NaIO<sub>4</sub> (sodium periodate) (P2<sub>1</sub>/c) (species: O2, start: crystal) was studied in r²SCAN (remark: the crystal is unstable), where its mean energy to give off all its O2 equals 0.56 eV per molecule.